monoclinic MgZnSbN3 (Cc, monoclinic) was studied in r²SCAN, where its net magnetic moment equals 0.00 μB per atom. trigonal Ti4B2O3 (P-3m1, trigonal) was studied in GGA-PBE, where its density equals 5.08 g/cm³, its energy above competing phases equals 139 meV/atom, its cohesive energy equals 6.67 eV/atom and its states at Fermi level equals 0.43 per eV per atom.